Simulation summary

ZnSiN2 in P3m1, no. 156 by GLLB-SC → hole effective mass (harmonic mean over directions) 0.701 mₑ
YInN2 in P4/mmm, (110) surface, 7.2 Å film by PBEsol (remark: doubtful: the k-mesh, or the interpolation on it, may be too coarse) → N(E_F) 0.079 states/eV per atom
SnHfSe4, two-dimensional structure by PET-OMAD-S+D3(BJ) (machine-learned potential) (remark: doubtful: the cell and its end members may not have kept one structure) → mixing energy relative to isostructural SnSe2 and HfSe2 sheets 38.45 meV atom⁻¹
Ga2AsSb in P3m1, no. 156, (11-20)-oriented surface, d_slab = 6.2 Å by PBEsol → calculated E_g (direct) 0.912 eV [lab value: bulk GaAs0.5Sb0.5 (alloy, F-43m): band gap = 0.81 eV]
W2Se3Te in C2/m by HSE06@PBE → calculated band gap E_g 1.1 eV
RhPd in R-3m by PBEsol → DOS within ~0.2 eV of E_F 1.704 states/eV per atom, average electron speed at the Fermi level 3.347 10⁵ m/s
CdLi in P4/mmm, no. 123 by LDA → DOS within ~0.4 eV of E_F 0.285 states/eV per atom
Nb3Zr2SiCN3 in Cm, no. 8 by PBEsol → average distance from C to its 6 nearest neighbors 2.373 Å, average distance from Si to its 6 nearest neighbors 2.688 Å
AlGaInN3 in P2_1, no. 4, (001)-oriented surface, d_slab = 9.8 Å by r2SCAN → surface formation energy 2.1 J/m2
SnPbO2 in Pmm2, no. 25, two-dimensional structure, 2-layer slab by r2SCAN+rVV10 (remark: doubtful) → electron affinity (EA) 3.3 eV
Al8Co4Hf in C2/m, no. 12, neutral Co vacancy, 26-atom simulation cell by WC → DOS within ~0.4 eV of E_F 0.573 states/eV per atom
PtNiGeSi in P21/m, (010) surface, 5.3 Å film by r2SCAN+rVV10 → electron work function 4.9 eV
NbTaLu2O8 in P2, no. 3 by MACE-MPA-0 (machine-learned potential) → speed of sound (shear waves, polycrystal) 2.507 km/s, Θ_D (elastic) 362.9 K
Zn2SeTe in P3m1, no. 156 by PET-OMAD-S (machine-learned potential) → formation energy per atom -0.5 eV per atom
Ge2CO2 in I-4m2, sheet, 3 layers by r2SCAN+D3(BJ) → ionization potential (IP) 7.7 eV
CaMgSi in Pnma by LDA (remark: doubtful: it includes the strain energy of another functional's geometry) → formation energy per atom -0.5 eV per atom
ReMoS3Se in Pm, no. 6, two-dimensional structure, 1 layer thick by r2SCAN+rVV10 (remark: doubtful) → electron work function 4.3 eV
Sr6N2BiSb in Fm-3m, no. 225 by PET-OMAD-S (machine-learned potential) → arithmetic mean of the Voigt and Reuss shear moduli 43.68 GPa, Hill Young's modulus E_H 102.1 GPa, highest phonon frequency at q = 0 for the cell used in the calculation 412.3 1/cm, energy relative to the composition-weighted average of Sr3NSb and Sr3NBi in their Pm-3m forms 1.138 meV atom⁻¹, VRH Poisson's ratio 0.169, isotropic aggregate V_P 4.514 km/s
GaInN2 in R3m, no. 160, neutral N vacancy (next to 3 Ga and 1 In), 28-atom simulation cell by PBE → mean outward NN displacement Δr around the defect 0.065 Å, largest displacement of a host atom 0.325 Å
SiGe in P-6m2, no. 187, (0001)-oriented surface, H-capped slab of thickness 12.9 Å by r2SCAN → electron affinity (EA) 3.6 eV
GaInAl2O6 in R3, no. 146, Si at the Ga position, 1/4 substitution by SCAN (remark: doubtful: it includes the strain energy of another functional's geometry) → ΔE_sub 0.3 eV
Li3AgCl3Br in I4mm, (100) surface, 5.2 Å film by PBEsol → ionization potential (IP) 6.4 eV
MgSiP2 in Pna21 by PBE → cell parameter a 6.617 Å, cell length b 8.082 Å, c lattice constant 6.382 Å, mass density 2.225 g/cm^3, mean nearest-neighbor separation 2.328 Å, minimum atomic pair distance r_min 2.252 Å [lab value: MgSiP2 (chalcopyrite, I-42d): density = 2.29 g/cm³ (from lattice constants)]
Co3NiSi8 in Pm-3m by PBE (remark: doubtful) → DOS within ~0.4 eV of E_F 0.289 states/eV per atom